Computed values

formula; symmetry; system; theory; remark; surface energy [J/m2]
ZnMnTi2O6; No. 146; (10-14) slab; r²SCAN; -; 0.96
MnFe5Al6; No. 65; (100) slab; r²SCAN; -; 1.91
Cs2NdP5O15; No. 9; (110) slab; r²SCAN; may be polar; 0.74
Ti2Nb2C3; No. 12; (201) slab; r²SCAN; -; 2.66
Zn2SiTe4; No. 82; (001) slab; r²SCAN; -; 0.39
Hf2NiAs; No. 11; (100) slab, ISPIN = 1; r²SCAN+rVV10; -; 2.11
Y3InO6; No. 148; (0001) slab; r²SCAN; -; 1.45
CsCl-type GdAl; Pm-3m; (100) surface; r²SCAN; -; 1.36
B2 osmium monosilicide; -; (210) slab; r²SCAN; -; 2.24
CdZn4O5; No. 156; (11-21) slab; r²SCAN; -; 1.04
BiTa3O9; No. 11; (10-2) slab; r²SCAN; -; 0.74
Mg4CdSe5; No. 156; (11-20) slab; r²SCAN; -; 0.47
KVO2(SO4)·H2O; No. 14; (010) slab; r²SCAN; -; 0.29
Ca3Al2Si3O12 garnet; -; (100) slab; r²SCAN; -; 1.79
Er2Fe3Al; No. 166; (12-32) slab; r²SCAN; -; 1.71
ZnTiN2 (zinc titanium nitride); No. 33; (210) slab; r²SCAN; -; 1.81